vapor-phase ligand metathesis of WH2Cl3 with SiH4 giving WH3Cl2 and SiH3Cl
functional: ωB97M-V//ωB97X-D3(BJ)
Eckart tunneling factor at the highest transition state (100 °C): 1
Eckart tunneling factor at the highest transition state (200 °C): 1
Eckart tunneling factor at the highest transition state (300 °C): 1
Eckart tunneling factor at the highest transition state (400 °C): 1

O dangling bond (one Si back-bond) near the a-SiO2/1L-MoS2 interface, 1.1 Å into the amorphous SiO2 from interface 2, total charge 0, reaction: O-H + H′2 → O-H′ + HH′
functional: RPBE
remark: one path at one site in one model; the same calculation in HSE06 missed its lab check
forward barrier: 3.04 eV
reverse barrier: 2.98 eV
reaction energy (final less initial state): 0.06 eV

the reaction H2* → 2 H* on Mo(321) precovered with 1.8 PhEt per nm², 1.67 nm² cell, PhEt: ethylbenzene
functional: r2SCAN+rVV10//rev-vdW-DF2
remark: the same calculation in rev-vdW-DF2 missed its lab check on clean surfaces' barriers
reverse activation barrier from the separately adsorbed products: 1.31 eV
energy of the transition state relative to the gas-phase reactant: -0.43 eV

a-In–Ga–Zn–O with cation ratio In:Ga:Zn = 1:1:4, O atom (bonded to 1 In, 1 Ga and 1 Zn; 3.93 Å from the defect) at interstitial H (charge +1; as a hydroxyl; nearest metals Zn at 2.3 Å, Ga at 2.6 Å, Ga at 2.7 Å, In at 2.9 Å and Zn at 2.9 Å)
functional: r²SCAN
remark: not checked against measurements; a learned potential made the glass; without the cell's charged background, about 0.2 eV higher per unit of positive charge; with the core hole its sign may differ
initial-state O 1s binding-energy shift (relative to its element's mean in the defect-free film): -0.26 eV
initial-state O 1s binding-energy shift (relative to the same atom without the defect): 0.08 eV

fluorinated wz-ZnO(10-10), 11.9 F nm⁻², ligand transfer F* + SiHCl3 → Cl* + SiHFCl2, which hands Cl to a top Zn atom (originally bonded to 4 F and 1 O), 1.34 nm² cell
functional: ωB97M-V//r2SCAN+rVV10
remark: not checked against measurements; includes a rearrangement after desorption; the by-product is still bonded; the ligand ends on another atom; the surface is metastable, as it has a lower form
desorption energy of the gaseous product: -0.76 eV

a-In–Ga–Zn–O with cation ratio In:Ga:Zn = 2:1:2, O atom (bonded to 2 In and 1 Zn; 1.86 Å from the defect) at interstitial H (charge +1; as a hydroxyl; nearest metals In at 2.5 Å, In at 2.5 Å, In at 2.7 Å, Zn at 3.0 Å and In at 3.3 Å)
functional: r²SCAN
remark: such values missed their lab check; a learned potential made the glass
quadrupole coupling C_Q of ¹⁷O: 4.11 MHz
field-gradient asymmetry η: 0.34

gaseous SiF4(NH3), name: amminetetrafluorosilicon
functional: G0W0@ωB97X-D3(BJ)//ωB97X-D3(BJ)
remark: not checked against measurements
binding energy of occupied level 9 (counted from the highest, with levels of like energy grouped): 20.1 eV
binding energy of occupied level 10 (counted from the highest, with levels of like energy grouped): 30.2 eV
binding energy of occupied level 11 (counted from the highest, with levels of like energy grouped): 36.3 eV
binding energy of occupied level 12 (counted from the highest, with levels of like energy grouped): 37.5 eV

gas-phase protolysis Ru(CH3)Cp(CO)2 + HBr → RuCpBr(CO)2 + CH4
functional: PBE0-D3(BJ)//ωB97X-D3(BJ)
remark: the same calculation in ωB97M-V missed its lab check on activation energies
transition-state enthalpy at 298 K (relative to the separated reactants, singlet path, step 2 of 2): 45.6 kJ/mol

cubic diamond (carbon), Ir at a substitutional site, charge 0, spin 1/2, about C3v symmetry, nucleus: C with 4 C at 1.54 to 1.56 Å, 3.08 Å from the atom with the most spin, mean of 3 alike
functional: r2SCAN on HSE06 geometries
remark: in a test radical the isotropic part was over 25% off the all-electron value
isotropic ¹³C hyperfine coupling a: 8.96 MHz
axial ¹³C hyperfine coupling b (A∥ = a + 2b): 0.61 MHz

a single Re adatom on Ir(100)
functional: RPBE
remark: the same calculation in r2SCAN+rVV10 missed its lab check on metal adatoms
adsorption energy from the free atom (negative if bound): -6.100 eV

O-vacancy center plus extra H in the near-interface region of the GeO2/Ge(001) structure, 0.4 Å into the amorphous GeO2 from interface 1
functional: HSE
remark: one site in one model; the passivant doesn't stay bonded at the defect
net spin moment (charge state 0): 1 μB
length of the H atom's shortest bond, to O (charge state 0): 0.979 Å
intrinsic atomic orbital (IAO) charge of the H atom (charge state 0): 0.38 e
largest Hirshfeld spin of one atom, on Ge (charge state 0): 0.45 μB

a-GaZnO (Ga:Zn = 1:5), O atom (neighbours Zn at 1.93 Å (which has 4 O), Zn at 1.94 Å (4 O), Zn at 1.95 Å (4 O), Zn at 1.97 Å (4 O)), defect-free, quenched sample 7, 1 eV broadening, energy scale calibrated to ZnO's measured peak
functional: r2SCAN with half a core hole
remark: such values missed their lab check; a learned potential made the glass
onset of the O K-edge absorption (where the cross-section reaches 0.25 Mb): 532.33 eV
centroid of the O K-edge absorption (over 528 to 548 eV): 538.93 eV
peak energy of the O K-edge absorption (1st of 2 peaks): 537.1 eV
peak energy of the O K-edge absorption (2nd of 2 peaks): 539.2 eV